formula	space group	system	functional	remark	highest phonon wavenumber at q = 0 (without LO–TO splitting) [cm⁻¹]
GeAs2Te4	R-3m	+1.2% biaxial strain in the (0001) plane	r²SCAN+rVV10	without LO-TO splitting	194
AgAuCl₆	P312, #149	-	DFT-LDA	without LO-TO splitting	291